First-principles data

* Ag2CdSiS4 (space group Pmn21): r2SCAN frequency of the most intense IR-active phonon 493 cm⁻¹, intensity of the strongest IR band 631 km/mol, total infrared intensity 2479 km/mol, highest polar longitudinal optical phonon frequency 542 cm⁻¹
* Ba2O8Zr3 (space group C2/m), at 300 K: r2SCAN κ_L ∥ a (within one 100 nm grain) 2.4 W/m-K, lattice thermal conductivity κ_L of an individual 100 nm crystallite along the b axis 3.2 W/m-K, lattice thermal conductivity along the c axis within a single 100 nm grain 3.6 W/m-K